First-principles data

r2SCAN meta-GGA run on Ga5 La1 (#139) finished: small-sphere absorption in water over the 400–700 nm range = 11 μm²/μm³, small-sphere absorption in water over the 700–1350 nm range = 3.2 μm²/μm³
r2SCAN+rVV10 run on SrSn4Se8 (R-3m) finished: small-sphere absorption in water over the 400–700 nm range = 5.3 μm²/μm³, small-sphere absorption in water over the 700–1350 nm range = 4.1 μm²/μm³
r2SCAN meta-GGA run on Ag2 Sr1 Zn2 (#139) finished: small-sphere absorption in water over the 400–700 nm range = 20 μm²/μm³, small-sphere absorption in water over the 700–1350 nm range = 3.2 μm²/μm³
r2SCAN meta-GGA run on Bi1 Zr5 (#65) finished: small-sphere absorption in water over the 400–700 nm range = 13 μm²/μm³, small-sphere absorption in water over the 700–1350 nm range = 5.1 μm²/μm³
r2SCAN meta-GGA run on ScNi3 (Pm-3m) finished: small-sphere absorption in water over the 400–700 nm range = 11 μm²/μm³, small-sphere absorption in water over the 700–1350 nm range = 2.9 μm²/μm³
r2SCAN meta-GGA run on Co1 Ho1 In5 (#123) finished: small-sphere absorption in water over the 400–700 nm range = 10 μm²/μm³, small-sphere absorption in water over the 700–1350 nm range = 4.7 μm²/μm³
r2SCAN meta-GGA run on Ti5 Zn4 Zr1 (#123) finished: small-sphere absorption in water over the 400–700 nm range = 17 μm²/μm³, small-sphere absorption in water over the 700–1350 nm range = 4.5 μm²/μm³
r2SCAN meta-GGA run on Ga1 In3 Y4 (#123) finished: small-sphere absorption in water over the 400–700 nm range = 14 μm²/μm³, small-sphere absorption in water over the 700–1350 nm range = 3.9 μm²/μm³